## SrTaF7 (P21/m, #11)
r²SCAN results
ρ: 5.66 g/cm3
E_hull (compound itself excluded from the hull): -102 meV per atom
cohesive energy: 5.60 eV per atom

## TlOH (P21)
rev-vdW-DF2 results
ρ: 7.22 g/cm3
E_hull (compound itself excluded from the hull): 3 meV per atom
lab value: TlOH (phase not stated): density 7.44 g/cm³ (298 K)

## Ba2SrTeO6 (R-3, #148)
r²SCAN results
magnetic moment per atom: 0.00 Bohr magnetons per atom

## CsCr3O8 (P-3m1, #164)
r2SCAN+U results
largest atomic magnetic moment: 2.28 μ_B
magnetisation μ_0M: 0.00 T
FM stabilisation energy against the most favourable competing order: -11 meV per magnetic atom